Calculated properties

When CeCoGe3 in I4mm ([100] axis strained uniaxially by +1%) is calculated with r2SCAN, the energy relative to the unstrained cell is 0.888 meV/atom and the uniaxial stress, positive in tension is 1.556 GPa.

We ran PBEsol+D3(BJ) on MgZn6O7 in R3m (remark: doubtful: it includes the strain energy of another functional's geometry) and found that its formation energy is -1.66 eV/atom.

When ScInCO in R-3m is calculated with r2SCAN (remark: without LO-TO splitting), the highest zone-center phonon is 589 cm-1.

When KRbRuSe2Cl4 in I-4m2 is calculated with r²SCAN+D3(BJ) (remark: doubtful: the gap is so narrow that the bands may be inverted), the electron effective mass is 0.61 m_e.

When ZrTiPt in P4/nmm is calculated with HSE06, the density of states within about 0.2 eV of the Fermi level is 0.427 states/eV per atom.

When LaYAg2 in P4/mmm is calculated with PBEsol, the calculated band gap is 0.00 eV.

When Ti3Zn6SiGe2 in C2/m is calculated with PBEsol, the longitudinal speed of sound in a polycrystal is 5.712 km/s, the transverse speed of sound in a polycrystal is 3.323 km/s and the elastic Debye temperature is 453.2 K.

We ran HSE06 on HfTaMo4 in Cmmm (cell parameters taken from TiTaMo4) and found that its density of states within about 0.2 eV of the Fermi level is 0.407 states/eV per atom.

When B4PAsSb2 in Pmm2 (6 GPa) is calculated with HSE06, the calculated band gap is 0.84 eV.

We ran PBEsol on W2IrPt in Cmmm and found that its formation energy is -0.25 eV/atom.

When CoPt5Ni2 in I4/mmm is calculated with HSEsol, the density of states within about 0.4 eV of the Fermi level is 0.329 states/eV per atom, the spin polarisation near the Fermi level is 10.75 %, the largest spin moment on one atom is 2.452 μB and the energy of mixing from Co3Ni and Pt3Ni in the Pm-3m structure is -228.9 meV/atom.

When NaScBi2O6 in R3 (-1.5% biaxial strain in the (0001) plane) is calculated with r²SCAN+D3(BJ), the lowest optical phonon at the zone centre (negative if imaginary) is 113.7 cm⁻¹.